DFT results

NaNbSe2 [#160]
functional: r2SCAN meta-GGA
reaction energy for release of solid selenium: 1.91 eV per Se atom
first-step mass loss due to Se release: 43.3 %

spinel MgSc2Se4 [Fd-3m]
functional: r²SCAN+rVV10
reaction energy for release of solid selenium: 1.91 eV per Se atom
first-step mass loss due to Se release: 6.4 %

RaLuCuSe3 [#12]
functional: r2SCAN meta-GGA
remark: the crystal is unstable
reaction energy for release of solid selenium: -0.66 eV per Se atom

NaScSe2 [#166]
functional: r2SCAN meta-GGA
reaction energy for release of solid selenium: 3.60 eV per Se atom
first-step mass loss due to Se release: 17.5 %